Within SevenNet-l3i5 (machine-learned potential), SrSbP in P4/nmm, No. 129 is found to have a B0 of 48 GPa.